First-principles data

the orthorhombic MnNiGe (001) surface (#62) (14.0 Å thick film) was studied in PBEsol, where its vacuum work function equals 4.4 eV.
Within r²SCAN+D3(BJ), the (001) surface of SnO2 (Pnma) (5.6 Å film) is found to have an E_vac − E_CBM of 6.2 eV. In the lab, SnO2 (P42/mnm) shows an electron affinity of 4.8 eV.
Sn substituting for Sc in AlB2-type ScB2 (P6/mmm) (1 in 8) was studied in LDA, where its density of electronic states g(E) within roughly 0.4 eV on either side of the Fermi level equals 0.308 states/eV per atom.
Within PBEsol, the cubic MnFeAl2 (110) surface (#225) (4.1 Å thick film) is found to have an average nearest-neighbor distance of 2.548 Å, a distance between the top and bottom atomic planes of the slab of 2.703 Å and a minimum interatomic distance of 2.537 Å.